First-principles data

r²SCAN+rVV10 predicts that Cd1 Hg4 S4 Te1 [I-4m2, tetragonal] (face: (1 1 10)) has a share of the equilibrium shape on {1 1 10} of 25 %.